{"compound": "Cl on O's site in amorphous In-Zn oxide (In:Zn = 1:1)", "system": "at an O site originally bonded to In at 2.08 Å, In at 2.12 Å, In at 2.15 Å", "method": "DFT (r2SCAN)", "remark": "a learned potential made the glass; not checked against measurements; one site in one model; may include the glass's own relaxation; includes a lasting rearrangement of the glass; in a larger cell the conduction band may take its electrons", "Ec − ε(-/+) [eV]": -0.73}
{"compound": "monoclinic (P21/c) ZrO2 where La and Al occupy 3.12% and 3.12% of the cation sites and compensating vacancies occupy 1.56% of the O sites", "system": "zero pressure, one Zr30LaAlO63 SQS", "method": "r2SCAN+rVV10", "mean static dielectric constant at fixed strain": 20.3, "smallest principal component of the clamped static dielectric tensor": 17.1, "intermediate principal value of the clamped static dielectric tensor": 21.6, "largest eigenvalue of the static dielectric tensor at fixed strain": 22.4}
{"compound": "beta-Ga2O3", "system": "defect pair of C substituting for O and an interstitial H atom, charge +3, at a 3-fold site of O, C1 but nearly Cs symmetry, local vibrational mode: the 3rd highest of 5, a bend or wag of H across its bond to C", "method": "RPBE at r2SCAN's lattice", "vibrational frequency in the harmonic approximation [1/cm]": 1311}
{"compound": "Si-terminated PtSi(011) slab (axes b < a < c) carrying adsorbed SiClI", "method": "rev-vdW-DF2", "d_min(Si_ads-Si_surf) [Å]": 2.45, "nearest surface Pt distance from adsorbate Si [Å]": 2.48, "Cl-Si bond length of the adsorbed species [Å]": 2.10, "Si-I bond length of the adsorbed species [Å]": 2.54}
{"compound": "amorphous In-Ga oxide (In:Ga = 1:5)", "system": "O vacancy (charge +1; the missing O was bonded to 1 In and 2 Ga; nearest metals Ga at 1.9 Å, In at 2.2 Å, Ga at 2.4 Å, Ga at 3.4 Å and Ga at 3.7 Å)", "method": "HSE06 on r2SCAN geometries", "remark": "not checked against measurements; a learned potential made the glass; this form is never the stable one in HSE06", "standard deviation σ of the entire In, Ga and H hyperfine pattern in ESR [mT]": 117.9, "standard deviation of the full EPR spectrum due to In, Ga and H hyperfine splittings excluding the largest-contributing nucleus [mT]": 81.3, "spin PR (fraction of the ~180-atom supercell)": 0.032}
{"compound": "intermediate in the aqueous cleavage of the Si-O bond of Si(OH)2F-OSi(OH)3 (a cluster model of SiO2) by F⁻ with NH4⁺", "system": "3 further explicit waters, etchant at 1 mol/L, its parts already together, associative path; at this point: adduct", "method": "B3LYP-D4/C-PCM", "Si(central)–O(leaving) bond length [Å]": 1.650}
{"compound": "Au", "space_group": "Fm-3m", "system": "Cr on Au's site", "method": "r2SCAN + defect scattering theory", "remark": "the functionals differ widely", "Δρ0/c in the dilute limit [μΩ cm per at.%]": 1.93}
{"compound": "reaction Ru(PhEt)(chd)(g) → Ru(s) + 19/2 C(s) + 9/2 CH4(g)", "system": "PhEt: ethylbenzene, chd: 1,3-cyclohexadiene", "method": "optB88-vdW//rev-vdW-DF2", "remark": "this method missed its lab check, putting depositions too far uphill", "electronic energy of reaction [eV]": -5.65, "Gibbs reaction energy at 200 °C, all gases at 1 bar each [eV]": -8.01, "Gibbs reaction energy at 300 °C, all gases at 1 bar each [eV]": -8.45, "Gibbs reaction energy at 400 °C, all gases at 1 bar each [eV]": -8.86}